Simulation summary

* Ga3Al2P5 (100) (#44), d_slab = 5.8 Å: HISS (remark: doubtful: it includes the strain energy of another functional's geometry) surface energy per unit area 1.08 J m-2
* In2AuCoSb2 (11-20) (#166), d_slab = 8.9 Å: HSE (remark: doubtful: it includes the strain energy of another functional's geometry) surface energy per unit area 0.72 J m-2
* GdNiO3 (Pnma), (100) surface, 8.2 Å film: r²SCAN surface energy per unit area 1.45 J m-2
* CeFe2P2 (100) (#139), d_slab = 5.7 Å: r²SCAN surface energy per unit area 2.16 J m-2